Computed values

Compound  Symmetry  Theory  Lowest q = 0 optical phonon frequency ν_opt (minus sign if imaginary) [cm⁻¹]
B19 TiPd  Pmma  HSE  81.84